DFT (LDA) predicts that orthorhombic Ga3NSb2 (Pmm2, No. 25) has a density of states within about 0.4 eV of the Fermi level of 0.209 states/eV per atom.

DFT (r2SCAN) predicts that InGaSe3 (Cc) has a highest zone-centre vibration of the computed cell of 277.9 cm⁻¹.

DFT-PBEsol predicts that trigonal BaCaZn2Ag2 (P-3m1, No. 164) has a density of states within about 0.2 eV of the Fermi level of 0.612 states/eV per atom, a shear modulus (Hill average) of 13.97 GPa, a Young's modulus (Hill average) of 37.75 GPa, an elastic constant C11 of 72.58 GPa, an elastic constant C12 of 39.97 GPa and an elastic constant C13 of 30.59 GPa.

hybrid DFT (HSE06) gives trigonal AgGaSe2 (P3m1, No. 156) a density of states within about 0.2 eV of the Fermi level of 0.088 states/eV per atom.

DFT (r2SCAN) gives tetragonal ordered Zr2.5Ti0.5Sn (I4/mmm, No. 139) (+4.5% shear, axes [001] and [110]) (remark: without LO-TO splitting) a top optical phonon of 208 cm⁻¹.

BEEF-vdW predicts that orthorhombic Pt3Au6ZnHg2 (Cmm2, No. 35) has a calculated band gap of 0.00 eV.

DFT-PBEsol gives trigonal SnGeTiO6 (P312, No. 149) (constrained to the SnGeSiO6 lattice) a lowest optical phonon at the zone centre (negative if imaginary) of 105.0 cm⁻¹.

B1WC predicts that monoclinic CsRb2Au3Br6 (C2/m, No. 12) has a calculated band gap of 4.51 eV.

DFT (LDA) predicts that orthorhombic CoNiGeSi (Pmn21, No. 31) (remark: doubtful: it includes the strain energy of another functional's geometry) has an energy of formation of -0.50 eV per atom.

rVV10 predicts that monoclinic ordered SnS1.5Te0.5 (C2/m, No. 12) has a volume of 26.7 Å³ per atom.

GFN1-xTB (tight binding) gives orthorhombic Ga2Al2P3Sb (Amm2, No. 38) a lowest optical phonon at the zone centre (negative if imaginary) of 30.99 cm⁻¹.

DFT (r2SCAN) gives orthorhombic Cs2SeF2BrCl3 (Fmm2, No. 42) a mean electron mass of 0.84 electron masses.

DFT (r2SCAN) gives monoclinic Cd3In2GaP3Se3 (Cm, No. 8) (+0.8% equibiaxial strain in (010)) a lowest optical phonon at the zone centre (negative if imaginary) of 46.36 cm⁻¹.

DFT-PBEsol predicts that monoclinic Pb2GeSiSe8 (C2/m, No. 12) has a density of states within about 0.4 eV of the Fermi level of 0.305 states/eV per atom.

DD-PBE0+SOC predicts that monoclinic Sr2InBiO6 (C2/m, No. 12) has a calculated smallest direct gap of 2.404 eV.

DFT (r2SCAN) predicts that rhombohedral In6BP4As3 (R3m, No. 160) has a volume of 24.9 Å³ per atom.

DFT (r2SCAN) gives Hf2ZrN2 (R-3m) a density of states within about 0.2 eV of the Fermi level of 0.287 states/eV per atom, a Drude plasma energy (mean over directions) of 3.491 eV, a Drude plasma energy (in the basal plane) of 3.059 eV, a Drude plasma energy (along c) of 4.226 eV, a resistivity times mean free path, ρλ (mean over directions) of 20.87 10⁻¹⁶ Ω m² and a resistivity times mean free path, ρλ (in the basal plane) of 24.79 10⁻¹⁶ Ω m².

DFT-PBEsol gives orthorhombic K2NaLiSSe (Pmm2, No. 25) a volume of 24.8 Å³ per atom.

DFT (r2SCAN) gives Ga2PSb (Cm) a lowest optical phonon at the zone centre (negative if imaginary) of 51.60 cm⁻¹.

DFT (r2SCAN) predicts that orthorhombic AgHg2GaSe2S2 (Fmm2, No. 42) has a density of 6.549 g/cm³, a mean distance to the nearest neighbour of 2.432 Å, a lattice constant a of 8.410 Å, a lattice constant b of 8.453 Å, a lattice constant c of 11.42 Å and a mean distance from Se to its 4 nearest neighbours of 2.599 Å.

DFT (r2SCAN) predicts that orthorhombic Ta2Au (Fmmm, No. 69) (remark: without LO-TO splitting) has a top optical phonon of 181 cm⁻¹.

MACE-MPA-0 (machine-learned potential) gives tetragonal VMnZn (I4mm, No. 107) (remark: without LO-TO splitting) a top optical phonon of 270 cm⁻¹.

DFT (r2SCAN) gives rhombohedral Si5CGe4 (R3m, No. 160) (uniaxially strained by -2% along [0001]) (remark: without LO-TO splitting) a top optical phonon of 765 cm⁻¹.

HSEsol gives tetragonal ordered ZnSe0.8Te0.2 (I-4m2, No. 119) (-2% equibiaxial strain in (100)) a volume of 22.8 Å³ per atom.

r²SCAN+D3(BJ) predicts that monoclinic WMo2S5Te (Cm, No. 8) has a volume of 19.4 Å³ per atom.

PET-OMAD-S (machine-learned potential) gives orthorhombic SrCaZnAs2 (Cmc21, No. 36) a lowest optical phonon at the zone centre (negative if imaginary) of 77.46 cm⁻¹.

In experiments on unstrained CaSnO3 (perovskite, Pnma), the static permittivity is 14 (ceramic, 293 K, at 1 MHz). DFT (r2SCAN) predicts that post-perovskite CaSnO3 (uniaxially strained by +1% along [100]) has a static permittivity of 12.7.

PET-OMAD-S (machine-learned potential) predicts that RuAl7 (Pmmm) has a lowest optical phonon at the zone centre (negative if imaginary) of 100.7 cm⁻¹.

PET-OMat-S (machine-learned potential) gives tetragonal CuHg2BS4 (I-4, No. 82) (uniaxially strained by -0.75% along [100]) (remark: without LO-TO splitting) a top optical phonon of 587 cm⁻¹.

SOGGA predicts that rhombohedral Y2B (R-3m, No. 166) has a density of states within about 0.2 eV of the Fermi level of 1.634 states/eV per atom and a mean Fermi velocity of 1.942 10⁵ m/s.

HSEsol predicts that trigonal In4NAs3 (P3m1, No. 156) (constrained to the In4NP3 lattice) has a calculated band gap of 0.00 eV.

HISS gives orthorhombic IrAl5 (Pmmm, No. 47) a lowest optical phonon at the zone centre (negative if imaginary) of 112.4 cm⁻¹.